With r2SCAN+rVV10, we obtain for Mg substituting for Cu (site 2 of 2) in Ni2Ag2Cu2Al9 in P3m1 (1 in 6) a density of states N(E) averaged over approximately E_F ± 0.4 eV of 0.233 states/eV per atom.
Calculations on tetragonal Pt-Ni-Ga compound Pt4Ni3Ga in I4/mmm, #139 with PET-OMat-S (machine-learned potential) yield a bulk elastic modulus of 207 GPa.
With r2SCAN+D3(BJ), we obtain for a 2D form of monoclinic Bi2STeI2 in Pm, #6 (1 monolayer) (remark: doubtful) an E_vac − E_CBM of 4.59 eV.
With DFT-r2SCAN, we obtain for tetragonal Ti-Au-Ag compound TiAu12Ag3 in P4/mmm, #123 an a-axis lattice constant of 4.123 angstrom and a c-axis length of 16.39 angstrom.